First-principles data

low-cristobalite SiO2(101) with 4.9 single silanol groups per square nanometre, reaction O-H* + SbCl3 → O-SbCl2* + HCl (first ligand exchange), 1.63 nm² cell; transition-state theory on ωB97M-V//r²SCAN+rVV10 with a CCSD(T) cluster correction (remark: r2SCAN+rVV10 missed its lab check on barriers; the products lie above the transition state); log10[k(300 °C)/s⁻¹], starting from the adsorbed state 5.9; log10[k(400 °C)/s⁻¹], starting from the adsorbed state 6.7